According to DFT-r2SCAN, AgAu4Zn10 (#166) has a formation enthalpy of -0.10 eV per atom.

At the r2SCAN+U level, ZnFe(O2)F5 (#74) shows a mean net atomic charge of Zn from Bader analysis of 1.54 e, a mean net atomic charge of Fe from Bader analysis of 2.17 e, a mean net atomic charge of O from Bader analysis of 0.00 e and a mean net atomic charge of F from Bader analysis of -0.74 e.

At the DFT-r2SCAN level, ZrCu9In2 (#166) shows an In 5p orbital occupancy per atom of 2.6 and a normalized first moment of the occupied In 5p projected density of states about E_F of -3.76 eV.

According to r2SCAN+rVV10, NaTcBr5 (#15) has a Tc 4d orbital occupancy per atom of 5.3, a centroid of the occupied Tc 4d PDOS (E_VBM = 0) of -2.94 eV, a Br 4p orbital occupancy per atom of 5.3 and a centroid of the occupied Br 4p PDOS (E_VBM = 0) of -2.15 eV.